Relaxed structures from a DFT study of SiHCl2 adsorbed on Si-terminated CoSi2(111) precovered with 5.4 Co per nm²

They can include metastable forms and reference structures, such as a clean host or a free molecule. Learned potentials proposed many of the starting structures, and made any amorphous part.

A slab (Cl2Co42HSi73), relaxed in rev-vdW-DF2 with the first 54 atoms held:
118
Lattice="11.3475 0 0 -5.6737 9.8272 0 0 0 27.5" pbc="T T F"
Si 0 2.184 6
Si 3.783 2.184 6
Si 7.565 2.184 6
Si -1.891 5.46 6
Si 1.891 5.46 6
Si 5.674 5.46 6
Si -3.782 8.735 6
Si 0 8.735 6
Si 3.783 8.735 6
Co 1.891 1.092 6.772
Co 5.674 1.092 6.772
Co 9.456 1.092 6.772
Co 0 4.368 6.772
Co 3.783 4.368 6.772
Co 7.565 4.368 6.772
Co -1.891 7.643 6.772
Co 1.891 7.643 6.772
Co 5.674 7.643 6.772
Si 0 0 7.544
Si 3.783 0 7.544
Si 7.565 0 7.544
Si -1.891 3.276 7.544
Si 1.891 3.276 7.544
Si 5.674 3.276 7.544
Si -3.783 6.552 7.544
Si 0 6.552 7.544
Si 3.783 6.552 7.544
Si 1.891 1.092 9.088
Si 5.674 1.092 9.088
Si 9.456 1.092 9.088
Si 0 4.368 9.088
Si 3.783 4.368 9.088
Si 7.565 4.368 9.088
Si -1.891 7.643 9.088
Si 1.891 7.643 9.088
Si 5.674 7.643 9.088
Co 0 0 9.861
Co 3.783 0 9.861
Co 7.565 0 9.861
Co -1.891 3.276 9.861
Co 1.891 3.276 9.861
Co 5.674 3.276 9.861
Co -3.783 6.552 9.861
Co 0 6.552 9.861
Co 3.783 6.552 9.861
Si 0 2.184 10.633
Si 3.783 2.184 10.633
Si 7.565 2.184 10.633
Si -1.891 5.46 10.633
Si 1.891 5.46 10.633
Si 5.674 5.46 10.633
Si -3.782 8.735 10.633
Si 0 8.735 10.633
Si 3.783 8.735 10.633
Si -1.868 3.262 12.19
Si 1.914 3.257 12.17
Si 5.695 3.262 12.189
Si -3.76 6.538 12.19
Si 0.018 6.535 12.179
Si 3.809 6.535 12.178
Si -5.646 9.817 12.173
Si -1.872 9.817 12.175
Si 1.915 9.821 12.18
Co 1.91 5.431 12.935
Co 0.009 8.731 12.933
Co 3.815 8.732 12.934
Co 0.027 2.169 12.956
Co 3.794 2.168 12.955
Co 7.584 2.173 12.956
Co -1.872 5.446 12.959
Co 5.693 5.445 12.959
Co -3.762 8.735 12.955
Si 5.698 1.087 13.748
Si 9.465 1.088 13.748
Si 7.582 4.356 13.73
Si -1.875 7.623 13.745
Si 1.908 7.637 13.696
Si 5.692 7.622 13.745
Si 1.908 1.086 13.772
Si 0.008 4.362 13.752
Si 3.807 4.361 13.751
Si 0.052 2.154 15.189
Si 3.768 2.156 15.19
Si 1.912 5.489 15.172
Si 0.032 8.71 15.184
Si 3.789 8.709 15.183
Si -3.766 8.772 15.186
Si 7.586 2.146 15.264
Si -1.851 5.453 15.268
Si 5.675 5.452 15.27
Co 7.588 4.351 16.044
Co 1.912 7.641 16.013
Co 9.485 1.049 16.072
Co 1.91 1.095 16.146
Co 5.688 1.051 16.071
Co 0.061 4.362 16.082
Co 3.763 4.364 16.082
Co -1.851 7.644 16.066
Co 5.673 7.645 16.067
Si 7.584 0.085 16.826
Si 5.744 3.291 16.774
Si 9.424 3.288 16.773
Si -0.037 6.508 16.777
Si 3.858 6.507 16.778
Si 7.581 6.473 16.791
Si -1.857 9.804 17.114
Si 5.682 9.804 17.109
Si 1.913 3.284 17.222
Co -0.055 2.214 17.392
Co 3.876 2.212 17.391
Co -3.76 8.635 17.377
Co 1.909 5.531 17.51
Co 0.112 8.691 17.508
Co 3.712 8.693 17.508
Si 1.916 7.549 18.484
H 1.916 5.959 19.066
Cl 0.287 8.277 19.799
Cl 3.548 8.277 19.799

A slab (Cl2Co42HSi73), relaxed in rev-vdW-DF2 with the first 54 atoms held:
118
Lattice="11.3475 0 0 -5.6737 9.8272 0 0 0 27.5" pbc="T T F"
Si 0 2.184 6
Si 3.783 2.184 6
Si 7.565 2.184 6
Si -1.891 5.46 6
Si 1.891 5.46 6
Si 5.674 5.46 6
Si -3.782 8.735 6
Si 0 8.735 6
Si 3.783 8.735 6
Co 1.891 1.092 6.772
Co 5.674 1.092 6.772
Co 9.456 1.092 6.772
Co 0 4.368 6.772
Co 3.783 4.368 6.772
Co 7.565 4.368 6.772
Co -1.891 7.643 6.772
Co 1.891 7.643 6.772
Co 5.674 7.643 6.772
Si 0 0 7.544
Si 3.783 0 7.544
Si 7.565 0 7.544
Si -1.891 3.276 7.544
Si 1.891 3.276 7.544
Si 5.674 3.276 7.544
Si -3.783 6.552 7.544
Si 0 6.552 7.544
Si 3.783 6.552 7.544
Si 1.891 1.092 9.088
Si 5.674 1.092 9.088
Si 9.456 1.092 9.088
Si 0 4.368 9.088
Si 3.783 4.368 9.088
Si 7.565 4.368 9.088
Si -1.891 7.643 9.088
Si 1.891 7.643 9.088
Si 5.674 7.643 9.088
Co 0 0 9.861
Co 3.783 0 9.861
Co 7.565 0 9.861
Co -1.891 3.276 9.861
Co 1.891 3.276 9.861
Co 5.674 3.276 9.861
Co -3.783 6.552 9.861
Co 0 6.552 9.861
Co 3.783 6.552 9.861
Si 0 2.184 10.633
Si 3.783 2.184 10.633
Si 7.565 2.184 10.633
Si -1.891 5.46 10.633
Si 1.891 5.46 10.633
Si 5.674 5.46 10.633
Si -3.782 8.735 10.633
Si 0 8.735 10.633
Si 3.783 8.735 10.633
Si -1.866 3.263 12.191
Si 1.917 3.252 12.178
Si 5.704 3.264 12.191
Si -3.756 6.531 12.19
Si 0.021 6.531 12.179
Si 3.814 6.531 12.18
Si -5.639 9.818 12.176
Si -1.874 9.818 12.175
Si 1.918 9.818 12.178
Co 1.915 5.428 12.931
Co 0.011 8.726 12.927
Co 3.821 8.727 12.928
Co 0.024 2.172 12.956
Co 3.807 2.172 12.955
Co 7.59 2.171 12.958
Co -1.866 5.445 12.962
Co 5.696 5.446 12.963
Co -3.759 8.722 12.95
Si 1.914 1.08 13.737
Si 1.912 7.629 13.685
Si 5.704 1.087 13.75
Si 9.469 1.088 13.753
Si 0.009 4.357 13.761
Si 3.817 4.356 13.76
Si 7.586 4.356 13.764
Si -1.875 7.62 13.754
Si 5.703 7.618 13.756
Si 0.031 2.159 15.21
Si 3.806 2.161 15.208
Si 1.92 5.472 15.16
Si -3.757 8.739 15.197
Si 0.052 8.702 15.154
Si 3.782 8.7 15.153
Si 7.596 2.16 15.278
Si -1.856 5.445 15.285
Si 5.698 5.444 15.288
Co 1.919 7.626 15.978
Co 1.92 1.085 16.073
Co 5.705 1.07 16.073
Co 9.488 1.067 16.08
Co 0.039 4.342 16.094
Co 3.803 4.345 16.091
Co 7.597 4.35 16.086
Co -1.873 7.63 16.08
Co 5.711 7.632 16.084
Si 5.735 3.279 16.811
Si 9.453 3.276 16.812
Si 3.882 6.496 16.85
Si 7.59 6.497 16.841
Si 7.592 0.074 16.878
Si -0.047 6.496 16.852
Si -1.808 9.772 16.925
Si 5.652 9.77 16.935
Si 1.925 3.327 17.023
Co 1.918 5.531 17.391
Co 0.099 8.679 17.384
Co 3.74 8.679 17.382
Co 0.054 2.155 17.519
Co 3.796 2.153 17.515
Co -3.747 8.753 17.534
Si 1.926 0.977 18.496
H -3.756 9.202 19.092
Cl 0.302 1.71 19.818
Cl 3.549 1.71 19.816

A slab (Cl2Co42HSi73), relaxed in rev-vdW-DF2 with the first 54 atoms held:
118
Lattice="11.3475 0 0 -5.6737 9.8272 0 0 0 27.5" pbc="T T F"
Si 0 2.184 6
Si 3.783 2.184 6
Si 7.565 2.184 6
Si -1.891 5.46 6
Si 1.891 5.46 6
Si 5.674 5.46 6
Si -3.782 8.735 6
Si 0 8.735 6
Si 3.783 8.735 6
Co 1.891 1.092 6.772
Co 5.674 1.092 6.772
Co 9.456 1.092 6.772
Co 0 4.368 6.772
Co 3.783 4.368 6.772
Co 7.565 4.368 6.772
Co -1.891 7.643 6.772
Co 1.891 7.643 6.772
Co 5.674 7.643 6.772
Si 0 0 7.544
Si 3.783 0 7.544
Si 7.565 0 7.544
Si -1.891 3.276 7.544
Si 1.891 3.276 7.544
Si 5.674 3.276 7.544
Si -3.783 6.552 7.544
Si 0 6.552 7.544
Si 3.783 6.552 7.544
Si 1.891 1.092 9.088
Si 5.674 1.092 9.088
Si 9.456 1.092 9.088
Si 0 4.368 9.088
Si 3.783 4.368 9.088
Si 7.565 4.368 9.088
Si -1.891 7.643 9.088
Si 1.891 7.643 9.088
Si 5.674 7.643 9.088
Co 0 0 9.861
Co 3.783 0 9.861
Co 7.565 0 9.861
Co -1.891 3.276 9.861
Co 1.891 3.276 9.861
Co 5.674 3.276 9.861
Co -3.783 6.552 9.861
Co 0 6.552 9.861
Co 3.783 6.552 9.861
Si 0 2.184 10.633
Si 3.783 2.184 10.633
Si 7.565 2.184 10.633
Si -1.891 5.46 10.633
Si 1.891 5.46 10.633
Si 5.674 5.46 10.633
Si -3.782 8.735 10.633
Si 0 8.735 10.633
Si 3.783 8.735 10.633
Si -1.868 3.263 12.189
Si 1.913 3.252 12.175
Si 5.695 3.257 12.192
Si -3.758 6.539 12.191
Si 0.019 6.537 12.175
Si 3.809 6.535 12.173
Si -5.647 9.82 12.172
Si -1.874 9.814 12.175
Si 1.913 9.815 12.178
Co 1.91 5.431 12.926
Co 0.006 8.729 12.942
Co 3.814 8.729 12.936
Co 0.025 2.171 12.964
Co 3.791 2.163 12.958
Co 7.589 2.17 12.957
Co -1.869 5.447 12.957
Co 5.695 5.446 12.954
Co -3.763 8.733 12.954
Si 3.81 4.359 13.745
Si 7.586 4.355 13.73
Si 1.907 7.628 13.703
Si 5.691 7.624 13.747
Si 1.906 1.078 13.775
Si 5.703 1.087 13.752
Si 9.463 1.085 13.756
Si 0.007 4.367 13.759
Si -1.877 7.622 13.753
Si 3.77 2.144 15.195
Si 0.046 2.158 15.195
Si 1.907 5.464 15.162
Si -3.766 8.75 15.191
Si 0.052 8.702 15.184
Si 3.76 8.715 15.175
Si 7.591 2.139 15.271
Si -1.841 5.463 15.272
Si 5.683 5.457 15.26
Co 7.593 4.352 16.038
Co 1.906 7.621 16.013
Co 9.488 1.046 16.088
Co 1.901 1.073 16.146
Co 5.7 1.06 16.072
Co 0.045 4.376 16.097
Co 3.787 4.359 16.068
Co -1.851 7.638 16.077
Co 5.664 7.655 16.071
Si 7.59 0.011 16.816
Si 5.755 3.297 16.777
Si 9.424 3.296 16.784
Si 3.883 6.486 16.799
Si 7.586 6.476 16.77
Si -0.023 6.523 16.86
Si 3.777 0 17.13
Si 1.917 3.271 17.071
Si 5.662 9.804 17.223
Co -0.054 2.219 17.395
Co 3.889 2.224 17.4
Co 1.933 5.535 17.446
Co -3.777 8.633 17.393
Co 3.739 8.641 17.51
Co 0.006 8.741 17.478
Si 2.457 7.278 18.818
H 3.385 8.771 19.02
Cl 0.673 8.304 19.633
Cl 3.228 6.411 20.569
